DFT results

* BiMg30CoO32 [P4/mmm]: r2SCAN+U shortest Mg–O bond length 1.98 Å, shortest Co–O bond length 2.22 Å, shortest Bi–O bond length 2.26 Å
* GdNi4B [P6/mmm]: r2SCAN Gd 5d partial density of states at the Fermi level per eV per Gd atom 0.29, Gd 4f partial density of states at the Fermi level per eV per Gd atom 0.018, Ni 3d partial density of states at the Fermi level per eV per Ni atom 0.33, B 2p partial density of states at the Fermi level per eV per B atom 0.21
* GdSbO2Br2 [P4mm]: r2SCAN+rVV10 unsigned quadrupole coupling constant (QCC) of Sb 129 MHz, highest zero-field quadrupole resonance frequency of the Sb nuclei 38.7 MHz, principal EFG component V_zz at the O site 5.30 ×10²¹ V/m², quadrupole asymmetry parameter for oxygen 0.89, unsigned quadrupole coupling constant (QCC) of O 3.28 MHz, highest zero-field quadrupole resonance frequency of the O nuclei 0.883 MHz
* Cu3NiCl8 [C2/m]: r2SCAN+U+rVV10 intralayer electron effective mass 2.2 m_0, density-of-states mass of conduction electrons 8.6 m_0, electron effective density of states (Nc) at 300 K 6.3e+20 cm^-3, separation between the lowest conduction band and the next one of the same spin 0.00 eV, hole effective mass m_p* 1.9 m_0, hole effective mass parallel to the layers 1.3 m_0